First-principles data

Crystal; Case; Theory; Remark; F–Al bond length to the surface [angstrom]; z coordinate relative to the highest non-hydrogen atom of the slab without adsorbate [angstrom]
bare AlN(10-10); "F atom (bonded to Al of the surface; the lower in binding energy of 2 such; one of 2 alike) of reacted hexafluorobutadiene (split into 3 × F (on Al) and C4F3 (on Al and N)), coverage 1.08 per nm²"; r2SCAN+rVV10; other products may be lower; 1.66; 1.7